First-principles data

- α-cristobalite SiO2(101) surface with 4.9 single silanol groups per nm², gain peak (mostly the O-H stretch of weakly hydrogen-bonded OH bonded to Si; the higher in wavenumber of 2 such) in the infrared difference spectrum (after less before, reacting groups only, field normal to the surface, 20 cm-1 line width) of the step La-O-H* + HfCl4 → La-O-HfCl3* + HCl (earlier: LaCp3 binds at O-H and loses Cp as CpH, then H2O replaces the grafted group's Cp with OH, releasing CpH (twice)), simulation cell of 1.6 nm²: r2SCAN+rVV10 (remark: such values missed their lab check in r2SCAN+rVV10; other bonds also changed, which the equation doesn't show; the product may have lower forms) harmonic frequency 3727 cm⁻¹